[DFT (PBE)] β-cristobalite-type GeO₂ (#122) (remark: doubtful: it includes the strain energy of another functional's geometry): formation energy = -1.6 eV/atom [measured: GeO2 (phase not stated): formation enthalpy -580 kJ/mol, or -2.004 eV/atom (298 K)]
[DFT (PBEsol)] WTiC (#65): volume = 13 Å³/atom
[AM05] YGaN₂ (#115): formation energy = -0.8 eV/atom
[DFT (PBEsol)] B1 BaSe, -1% uniaxial strain along [110]: theoretical smallest direct gap = 1.986 eV [measured: unstrained BaSe (NaCl type, Fm-3m): smallest direct gap 3.66 eV (single crystal, 2 K, direct gap at X point)]